With r2SCAN meta-GGA, we obtain for an O vacancy in amorphous In-Ga-Zn oxide (In:Ga:Zn = 3:2:1) (mean over O sites bonded to 3 In + 1 Zn) (remark: a learned potential made the glass; not checked against measurements) a site energy relative to the O-site mean in charge state +2 of -0.08 eV.
With RPBE//r²SCAN+rVV10, we obtain for the reaction N-H* + Ir(acac)3 → N-Ir(acac)2* + Hacac (first ligand exchange) on β-Si3N4(0001) with 6.0 surface NH2 and 6.0 surface NH species per square nanometre (1.50 nm² cell) (remark: not checked against measurements) an energy cost of desorbing the gaseous product from the surface of -0.67 eV.
With HSE06 on r²SCAN geometries, we obtain for an In atom (bonded to 6 O; 3.94 Å from the defect) at an O vacancy (charge 0; the missing O was bonded to 3 In and 1 Zn; nearest metals Zn at 1.9 Å, In at 2.0 Å, In at 2.1 Å, In at 2.3 Å and In at 3.7 Å) in amorphous In-Ga-Zn oxide (In:Ga:Zn = 4:1:1) (remark: such values missed their lab check, which had only other elements; a learned potential made the glass; it may ionize in a larger cell) a C_Q(¹¹⁵In) of -310 MHz.
Calculations on a Ga atom (with a share of the trapped electrons; neighbours O at 1.90, 1.95 and 1.95 Å; nearest metal In at 2.92 Å; 1.5 Å from the defect) at an O vacancy (charge 0; the missing O was bonded to 1 In, 1 Ga and 2 Zn; nearest metals Ga at 1.5 Å, In at 1.9 Å, Zn at 2.2 Å, Zn at 2.5 Å and In at 3.5 Å) in a-InGaZnO4 (cooling rate 270 K/ps) with LAK ΔSCF on r²SCAN geometries (remark: not checked against measurements; a learned potential made the glass) yield a XPS chemical shift ΔE_b of the Ga 2p level relative to its mean in the defect-free film of -0.27 eV.
Calculations on substitutional H on the As site in cubic BAs (neutral, H relaxed off the site) with r2SCAN meta-GGA yield a d(H–B) for the nearest B atom among the neighbours of H and of its original site of 1.18 Å, a H–B stretching force constant for the nearest B among the neighbors of H and of its initial site of 23.0 eV/Å², a hydrogen–arsenic separation (3 closest As atoms neighbouring H or its initial position) of 2.65 Å, a H–As stretching force constant for the 3 nearest As atoms among the neighbors of H and of its initial site of 1.1 eV/Å², a H–B distance for the 2nd to 4th nearest B atoms among the neighbors of H and of its initial site of 2.72 Å and a radial force constant for the 2nd to 4th shortest H–B contacts (counting B atoms neighbouring H or its unrelaxed site) of 0.4 eV/Å².
With r²SCAN on r²SCAN+rVV10 geometries, we obtain for a surface W atom (bonded to 10 W, and to N of the adsorbate; level with the adsorbate-free surface's top heavy atom; one of 4 alike) beside adsorbed atomic N on adsorbate-free W (110) facet (coverage 0.88 per nm²) a ground-state partial charge on W from Bader analysis of 0.40 e, an atoms-in-molecules (AIM) charge on W with the core vacancy present and its charge counted of -0.17 e and a full span of initial-state W 4f7/2 XPS shifts within the set of like atoms (highest − lowest) of 0.07 eV.
Calculations on substitutional Ag on the Hf site in monoclinic HfO2 (net spin 0 μB at charge -1 and 1 μB at charge -2) with HISS (remark: the host also self-traps holes; such barriers missed their lab check, and real ones can be far lower) yield a classical hole capture barrier at charge -2 from the configuration coordinate diagram of 0.32 eV and an activation barrier for capture of a hole at charge -2, Marcus model of 0.21 eV.
Calculations on the reaction GeH3C4H9(g) → GeH2C4H9* + H* (dissociative adsorption) at the two atoms of one dimer (bare Si and bare Si) on chlorine-passivated (2×1) reconstruction of the silicon (001) surface, outside the reaction site (2.36 nm² cell) with HSE06-D3(BJ)//r²SCAN+rVV10 with a ωB97M-V cluster correction (remark: r2SCAN+rVV10 missed its lab check on barriers) yield a forward reaction barrier from the adsorbed state of 0.40 eV, a transition-state energy relative to the separated reactants of -0.77 eV, an activation energy of the reverse reaction of 1.71 eV and a maximum uphill energy along the reaction pathway, from any state to any later one of 0.40 eV.
Calculations on Ag on Si's site in 4H-SiC (P63mc) (on the hexagonal site of Si, net spin 1 μB at charge -2 and 0 μB at charge -3, in a metastable form at charge -3) with HISS (remark: such values missed their lab check) yield an E(q = -2, R_eq of q = -3) − E(q = -2, R_eq of q = -2) of 0.30 eV, a S_HR in charge state -2, from the geometry of charge state -3 of 4.0, an effective vibrational energy ħΩ of the charge -2 state along the -2/-3 configuration coordinate of 65 meV, an E(q = -3, R_eq of q = -2) − E(q = -3, R_eq of q = -3) of 0.31 eV, a S_HR in charge state -3, from the geometry of charge state -2 of 4.0 and an effective vibrational energy ħΩ of the charge -3 state along the -2/-3 configuration coordinate of 68 meV.
With LAK on r²SCAN geometries, we obtain for a Zn atom (bonded to 4 O at 1.92 to 2.08 Å) in a-In–Ga–Zn–O with cation ratio In:Ga:Zn = 1:1:4 (defect-free, quenched sample 4) (remark: such values missed their lab check; a learned potential made the glass) a ⁶⁷Zn quadrupole coupling C_Q (eQV_zz/h) of 21.2 MHz.
Calculations on bilayer α-In2Se3 with oppositely polarized layers (tetrahedral sides inward) in AcBbA BcCaB registry (under a vertical pressure of 0.5 GPa, sites lettered from the bottom, anions in capitals) with DFT-LDA (remark: not checked against measurements; a layer's own planes slip at some shifts, so it may keep its form only by symmetry) yield a valence band maximum with respect to the top-surface vacuum level of -6.489 eV and a CBM vs. vacuum (top surface) of -6.012 eV.
With HSE06+rVV10 on r²SCAN+rVV10 geometries, we obtain for one zinc atom on free-standing monolayer 1H-MoS2 with a vacancy of one molybdenum and three of its sulfur neighbours (cut from the upper face) (remark: the same calculation in r2SCAN+rVV10 missed its lab check) a maximum binding energy over all sites, relative to the free atom (positive = bound) of 1.77 eV and a ΔE_min (ref. adatom on pristine sheet) of -1.56 eV.
Calculations on (Ta, N) co-substituted perovskite CaTiO3 (1 Ta on Ti sites and 1 N on O sites per 8 formula units) (lowest arrangement found, stress-free, space group P1, pseudocubic axes a ≤ b ≤ c) with GGA-PBEsol (remark: not checked against measurements) yield a length of lattice vector a of 3.807 Å, a b-axis lattice constant of 3.817 Å, a length of lattice vector c of 3.845 Å, a V/Z of 55.87 Å³, an average M–X–M angle between connected octahedra of 153.2 deg and a maximum absolute deviation of the lattice angles α, β, γ from 90° of 1.1 deg.
With PBE0-D3(BJ)//ωB97X-D3(BJ), we obtain for the gas-phase dissociation AsHF → AsF + H (remark: not checked against measurements) an energy required to break the bond at T = 0 K of 2.72 eV.
With r²SCAN ΔSCF on r²SCAN+rVV10 geometries, we obtain for a Hf atom (in C6H18HfN3; bonded to 3 N, and to 3 O of the surface) of the adsorbed product of the step O-H* + Hf(NMe2)4 → O-Hf(NMe2)3* + HNMe2 on hydroxylated hexagonal La2O3(0001), with 10.0 OH per nm² (coverage 0.83 per nm²) (remark: not checked against measurements; one of several forms of this termination; the surface is metastable, as it has a lower form; the product may have lower forms; less sure for a transition metal in a compound) an initial-state part of the Hf 4f7/2 shift (relative to Hf bonded to 4 N in gaseous Hf(NMe2)4) of -0.67 eV.
With transition-state theory on RPBE//r²SCAN+rVV10, we obtain for the reaction O-GaEt2* + NH3 → O-GaEt(NH2)* + C2H6 (co-reactant's ligand exchange; following O-H* + GaEt3 → O-GaEt2* + C2H6; the grafted Ga is bonded to one O and one OH of the surface) on α-cristobalite SiO2(101) with single silanols (one OH per surface Si) at 4.9 per nm² (1.63 nm² cell) (remark: r2SCAN+rVV10 missed its lab check on barriers) a log10 of the gas-surface reaction rate in s⁻¹ per free site at a reactant gas pressure of 1 Torr and 200 °C of -4.6, a log10 of the gas-surface reaction rate in s⁻¹ per free site at a reactant gas pressure of 1 Torr and 300 °C of -3.5, a log10 of the gas-surface reaction rate in s⁻¹ per free site at a reactant gas pressure of 1 Torr and 400 °C of -2.7, a log10 k (s⁻¹) for barrier crossing from the adsorbed state, 100 °C of -4.7, a log10 k (s⁻¹) for barrier crossing from the adsorbed state, 200 °C of -1.2 and a log10 k (s⁻¹) for barrier crossing from the adsorbed state, 300 °C of 1.1.
With r²SCAN+rVV10//rev-vdW-DF2, we obtain for SiH2Cl on Si-terminated MnP-type RhSi(011), axes b < a < c (remark: the same calculation in rev-vdW-DF2 missed its lab check; some starts fell apart, so it may be short-lived) a ΔE_form with SiH4, HCl and H2 gases as the energy reference of -2.31 eV.
With r2SCAN meta-GGA, we obtain for H in an interstitial position in AlN (in its lowest form at each charge) (remark: not checked against measurements) a minimum eigenvalue of the elastic dipole tensor P(q = -1), electron chemical potential at the VBM (positive for a defect that expands the host) of 2.5 eV, a middle of the three eigenvalues of the elastic dipole P, charge state q = -1, Fermi level pinned at the VBM, P > 0 for expansion of 6.7 eV and an elastic dipole tensor, max. principal value (q = -1, E_F at VBM, > 0 for expansion) of 6.7 eV.
Calculations on a Ge dangling bond with three Ge back-bonds in the near-interface region of Ge(001) covered by HfO2 (0.7 Å into the Ge from interface 2, the lower (001) face of Ge against HfO2, total charge 0, reaction: Ge• + H2 → Ge-H + H) with r2SCAN meta-GGA (remark: one path at one site in one model; the released atom ends up bonded, not free; an end point may not be fully relaxed; not checked against measurements) yield an E_IS − E(DB⁰) − E(H2, gas) of 0.44 eV and a reaction energy for infinitely separated reactants and products of 1.53 eV.
With r²SCAN+rVV10//rev-vdW-DF2, we obtain for the SiBr2Cl(a) → SiBr2(a) + Cl(a) step on the C49-TiSi2(021) slab terminated by Si (bulk cell with a < c < b) (remark: the same calculation in rev-vdW-DF2 missed its lab check; the saddle has no imaginary mode on a rigid slab; the barrier may be too low, as DFT didn't follow the whole path) an activation energy from the adsorbed reactant of 0.54 eV.
With HSE06 hybrid DFT, we obtain for an O vacancy in amorphous In-Ga-Zn oxide (In:Ga:Zn = 2:1:3) (mean over 4 sites with 2 In + 2 Zn around the O site) (remark: a learned potential made the glass; probably too shallow; leaves out levels buried in the valence band; some of its traps are shallow in r2SCAN, and may ionise in a larger cell) a filled KS defect level vs. CBM, q = 0 of -1.29 eV.
Calculations on CF3/(2×2)-O/Ru(0001) with a quarter monolayer of hcp-site O (coverage 0.99 per nm², intact) with r²SCAN+rVV10 yield a minimum C-Ru distance between adsorbate C and surface Ru of 2.12 Å and a maximum change in C–F bond length upon adsorption of 0.046 Å.
With rev-vdW-DF2, we obtain for an ordered monolayer of the thiol C6H6S (R-SH → RS* + H*, R = phenyl, H* on a surface anion) on pristine (0001) face of the α polymorph of Al2O3 (5.11 molecules per nm², 2 per cell) (remark: not checked against measurements) a reaction energy per molecule relative to the uncoated surface and gas-phase molecules (negative = favorable) of -1.51 eV and a monolayer formation energy per unit area from the uncoated surface and the gas (negative if favourable) of -7.7 eV/nm².
Calculations on an O atom (bonded to 1 In and 2 Ga; 3.11 Å from the defect) at an O vacancy (charge +2; the missing O was bonded to 1 In, 1 Ga and 2 Zn; nearest metals Zn at 2.3 Å, In at 2.7 Å, Zn at 2.7 Å, Ga at 2.9 Å and Ga at 3.3 Å) in amorphous In-Ga-Zn oxide (In:Ga:Zn = 3:1:2) with HSE06 on r²SCAN geometries (remark: such values missed their lab check; a learned potential made the glass) yield a nuclear quadrupole coupling constant C_Q of ¹⁷O of 5.46 MHz.
Calculations on the gas-phase reaction IrHF2 → IrF + HF with PBE0-D3(BJ) (remark: not checked against measurements; the saddle lies below the separated products) yield an enthalpy of activation, ΔH‡, at T = 298 K for one step of 150.6 kJ/mol and a ΔS^‡ for one step at 298 K, 1 bar of 4 J/(mol K).
With B3LYP-D4/C-PCM, we obtain for the Ge-Si scission intermediate (SiGe model cluster: Ge(SiH3)3-SiH3, etchant: F⁻, solvent: water) (3 further explicit waters, etchant at 1 mol/L, direct path with no adduct; at this point: with the bond broken and a new group on the center) a length of the Ge–Si bond to the leaving group of 3.567 Å, a length of the new Ge-F bond of 1.896 Å and a ∠(new ligand–central atom–leaving group) of 167 deg.
With RPBE//rev-vdW-DF2, we obtain for the (100) surface plane of NiSi2 (#225) (outer planes as cut: Ni/Si2/Ni/Si2 at depths of 0.0/1.4/2.7/4.1 Å) (remark: not checked against measurements) a surface formation energy (at mid-range chemical potentials) of 1.44 J/m2.
Calculations on substitutional Ge on the Li site in ferroelectric LiNbO3 with r²SCAN with HSE06 band edges (remark: the host's gap is unsure) yield a trap level E_t − E_v (+/3+) of 4.16 eV and a trap depth E_c − E_t (+/3+) of 0.88 eV.
With harmonic transition-state theory on r²SCAN+rVV10//rev-vdW-DF2, we obtain for the reaction Ta((CH3)3CNH)(NH3)* → Ta((CH3)3CN)(NH3)* + H* on N-terminated ε-TaN(10-11) (remark: the same calculation in rev-vdW-DF2 missed its lab check on barriers; the barrier may be too low, as DFT didn't follow the whole path) a log10 of the forward rate constant in s⁻¹ at 200 °C of 5.7, a log10 of the forward rate constant in s⁻¹ at 300 °C of 7.1, a log10 of the forward rate constant in s⁻¹ at 400 °C of 8.1 and a log₁₀(k_−1/s⁻¹), reverse step, per site with θ = 1 for each reacting adsorbate, T = 300 °C of -2.0.
Calculations on Cu(110) slab, initially bare, with F surface coverage of 2.8 atoms per square nanometre (0.72 nm² cell) with r²SCAN+rVV10 (remark: this method missed its lab check on level shifts) yield a work function Φ of 5.52 eV and a work function change upon surface modification of 0.98 eV.
With PBE0-D3(BJ)//ωB97X-D3(BJ), we obtain for the gas-phase dissociative ionization e⁻ + SiMe3(NCO) → SiMe3 + NCO⁺ + 2 e⁻ (remark: not checked against measurements) a thermochemical threshold at 0 K of 16.96 eV.
Calculations on V_O + S near the interface of a-SiO2 on a-InGaZnO4 (model 2) (6.6 Å into the amorphous InGaZnO4 from interface 1) with HISS (remark: one site in one model; the same calculation in HSE06 missed its lab check) yield a (+2/0) charge transition level above the VBM of amorphous InGaZnO4 of 2.03 eV.